r2SCAN+rVV10 run on tetragonal TiPt5P (titanium platinum phosphide) [#123] finished: enthalpy of formation = -0.73 eV atom⁻¹